First-principles data

gaseous SiF3(OiPr)⁻ (doublet, anion of: trifluoro(isopropoxy)silane) was studied in ωB97X-D3(BJ) (remark: the ion is at best metastable), where its zero-point energy equals 2.901 eV.
the aqueous cleavage of the Ge-Si bond of GeH3-SiH3 (a cluster model of SiGe) by OH⁻ (3 further explicit waters, etchant at 1 mol/L, direct path with no adduct) was studied in B3LYP-D4/C-PCM (remark: this method missed its lab check; ωB97M-V's barriers for Ge and SiGe are far above those from measured etch rates), where its Gibbs energy rise at 25 °C (between the two points that set ωB97M-V's barrier) equals 129.3 kJ/mol.
Al_Si at the (4,1) SF on (0001) in carborundum (SiC) in No. 186 (4H, Zhdanov symbol read toward the Si-face, q = -1, referenced to its hexagonal site in bulk on the low-energy side of the polar stacking fault) was studied in r2SCAN (VASP) (remark: not checked against measurements; uncertain by about 0.005 eV from the potential step across the fault), where its site energy (0.3 Å from the fault's middle towards the cation face, in cubic stacking) equals 0.014 eV, its site energy (2.2 Å from the fault's middle towards the anion face, in cubic stacking) equals 0.082 eV, its site energy (2.8 Å from the fault's middle towards the cation face, in hexagonal stacking) equals -0.065 eV, its site energy (4.7 Å from the fault's middle towards the anion face, in cubic stacking) equals 0.086 eV and its site energy (9.8 Å from the fault's middle towards the anion face, in cubic stacking) equals 0.077 eV.
Within r2SCAN ΔSCF on r2SCAN+rVV10 geometries, an S atom (bonded to H and C, and to Si of the surface) of intact adsorbed PhSH on dehydrated amorphous SiO₂ surface exposing strained silicon atoms and bearing 1.4 free OH groups per square nanometer (θ = 0.69 nm⁻²) (remark: its lab check passed, but had no case like this; one small patch, and a learned potential made the glass; the surface is metastable, as it has a lower form) is found to have a core-level S 2p3/2 binding energy (from the vacuum level of the adsorbate-free surface, calibrated to one measured line) of 170.87 eV.
Within r2SCAN+rVV10, the band of the antisymmetric deformation of CH3 bonded to C (mixed with the scissor of CH2 bonded to C and N; 6 modes per cell) at the reacting site after the step O-H* + Hf(NEtMe)4 → O-Hf(NEtMe)3* + HNEtMe on Ge(100)-(2×1), with one OH and one H on each dimer, and every OH on the same side of the row (1.3 nm² cell) (remark: not checked against measurements; this method's intensities are noisy on Si and Ge, and weak ones by twofold or more; the product may have lower forms) is found to have an infrared intensity (per cell, field normal to the surface) of 11 km/mol.
The reaction Si-Si + NH3 → Si-NH2 + H-Si of one molecule with one Si-Si bond in amorphous SiOₓ with x = 1.5 (modelled as Si44O66) (at one 2.33 Å bond picked as typical, with the attacked Si bonded to 3 O and 1 Si, and the leaving Si to 1 O and 3 Si at angles of 104°, 108° and 114° to the bond, with the molecule beside it, before it reacts) was studied in r2SCAN+rVV10 (remark: the glass is a bond-switching model; other bonds change too), where its Bader charge of the attacked Si equals 2.28 e, its Bader charge of the leaving Si equals 1.02 e, its Bader charge of the molecule's N equals -1.33 e and its Bader charge of the transferred H equals 0.47 e.
Within rev-vdW-DF2//r2SCAN+rVV10, the reaction Hf(NMe2)4 → Hf(NMe2)3* + NMe2* (Hf(NMe2)4 = tetrakis(dimethylamido)hafnium) at a full inhibitor layer of hexamethyldisilazane (bound by SiMe3(NHSiMe3) → Si2C6H18N* + ½ H2; 1.9 per nm²) on clean Ru(0001) surface (1.57 nm² of surface per supercell) (remark: not checked against measurements; an unconfirmed saddle; the inhibitors move aside, over an unknown barrier) is found to have a transition-state energy (relative to the separated reactants) of 0.82 eV, an activation barrier (from the adsorbed state) of 1.35 eV and a shift of the transition-state energy by the inhibitor (inhibited less uninhibited surface, each at its best site) of 3.38 eV.
Within rev-vdW-DF2, two-layer HfSe₂ with antiparallel alignment and atomic planes ordered AbC AcB from bottom to top (under 8 GPa of vertical compressive stress, atomic planes lettered upward, capitals mark anions) (remark: not checked against measurements; sensitive to the choice of valence shells) is found to have an interlayer spacing between the facing atomic planes of 2.568 Å.
A C atom (bonded to 3 H and Si; one of 6 alike) of intact adsorbed SiMe3(NHSiMe3) on bare Si(100), with buckled dimers (p(2×2)) (coverage 0.85 per nm²) was studied in PBEsol ΔSCF on r2SCAN+rVV10 geometries (remark: not checked against measurements; at best metastable, as a reacted form is lower), where its core-level C 1s binding-energy shift (relative to C bonded to 3 H and Si in gaseous SiMe3(NHSiMe3)) equals -0.23 eV.
Within HSE06, a zinc substitutional on lithium in rhombohedral lithium metaniobate in No. 161 (remark: a further charge may be stable; this method missed its lab check) is found to have a highest stable charge of 1 e and a lowest stable charge of 0.00 e.
O diffusion along the Σ3(112)[11̄0] symmetric tilt GB in bcc Mo was studied in PBEsol (remark: the same calculation in r2SCAN missed its lab check), where its energy of the substitutional O above the most stable state of O there equals 1.47 eV and its energy of the interstitial O above the most stable state of O there equals 0.00 eV.
the first transition state in the aqueous cleavage of the Si-O bond of Si(CH3)(OH)2-OSi(OH)3 (a cluster model of a low-k organosilicate) by HF (3 further explicit waters, etchant at 1 mol/L, associative path; at this point: Si-F forms) was studied in ωB97M-V/SMD//B3LYP-D4, where its Si-O Wiberg bond order (bond to the leaving group) equals 0.69, its intrinsic atomic orbital charge on the central Si equals 1.82 e, its intrinsic atomic orbital charge on the leaving O equals -1.01 e and its Si-F Wiberg bond order (forming bond) equals 0.22.